Task: estimate the DFT-PBEsol result for ordered Sn$_{2.5}$Si$_{1.5}$Pb [R3m, rhombohedral].
Answer: electronic DOS in a window of about ±0.2 eV centered on the Fermi energy 0.339 states/eV per atom

Q: What does DFT-HSE06 give for CuSeTeY [R$\bar{3}$m, rhombohedral] (with the lattice vectors of LaCuSeTe)?
A: The computed minimum direct band gap is 1.867 eV.